Crystal; Space group; Case; Theory; Remark; Result
stannite Cu2ZnGeSe4; I-42m, tetragonal; substitutional aluminum impurity at the germanium site (Al_Ge), sublattice concentration 1/4; HSE06; -; calculated energy gap between occupied and unoccupied states 0.000 eV
Pb7S5Se2; I4/mmm; neutral Pb-on-Se antisite, 28-atom cell; LDA; -; calculated energy gap between occupied and unoccupied states 0.000 eV
In5Al3P7Sb; Pm; N substituting for P (site 7 of 7), 1 in 14; DSH; -; calculated energy gap between occupied and unoccupied states 0.192 eV
monoclinic ZrSn3Se8; P2/m, monoclinic; substitutional bismuth impurity at the selenium site (Bi_Se) (site 1 of 3), sublattice concentration 1/16; r²SCAN+rVV10; -; calculated energy gap between occupied and unoccupied states 0.000 eV
trigonal Fr3TeSe; P3, trigonal; substitutional iodine impurity at the selenium site (I_Se), sublattice concentration 1/6; TM; -; calculated energy gap between occupied and unoccupied states 0.000 eV
triclinic ZnFePO5; P-1, triclinic; -; r2SCAN; -; calculated energy gap between occupied and unoccupied states 1.194 eV
huanzalaite (MgWO4); -; substitutional rhodium impurity at the tungsten site (Rh_W), sublattice concentration 1/8; optB86b-vdW; -; calculated energy gap between occupied and unoccupied states 0.546 eV
2H-WTe2; P63/mmc; Hf substituting for W, 1 in 8; r²SCAN+rVV10; -; calculated energy gap between occupied and unoccupied states 0.046 eV
stannite Cu2ZnGeTe4; -; -; HSE06; -; calculated energy gap between occupied and unoccupied states 0.402 eV
chalcopyrite MgSiAs2; -; substitutional tin impurity at the arsenic site (Sn_As), 12.5% Sn doping; vdW-DF-cx; -; calculated energy gap between occupied and unoccupied states 0.000 eV
monoclinic ordered ZnGeP0.5As1.5; C2, monoclinic; substitutional bismuth impurity at the germanium site (Bi_Ge), sublattice concentration 1/8; PBEsol; -; calculated energy gap between occupied and unoccupied states 0.000 eV
Al2BP2As; P3m1; Si substituting for As (next to 4 Al), 1 in 8; LDA; doubtful: the moment doesn't fit the electron count, so bands are partly filled on this k-mesh; calculated energy gap between occupied and unoccupied states 0.000 eV
Ge; P43212; Au substituting for Ge (site 1 of 2), 1 in 48; PBEsol; -; calculated energy gap between occupied and unoccupied states 0.000 eV
monoclinic Na3Mg2BiO6; C2/m, monoclinic; substitutional cadmium impurity at the sodium site (Cd_Na) (site 1 of 2), sublattice concentration 1/12; HSE06; -; calculated energy gap between occupied and unoccupied states 0.000 eV
CaLaAuSn; F-43m; Pb substituting for Sn, 1 in 8; r2SCAN; -; calculated energy gap between occupied and unoccupied states 0.000 eV
wurtzite-derived ZnSiN2; -; substitutional gold impurity at the silicon site (Au_Si), sublattice concentration 1/8; M05; -; "calculated energy gap between occupied and unoccupied states 2.381 eV; total spin moment per cell 3 μB; highest spin magnetic moment among all atomic sites 0.916 μB"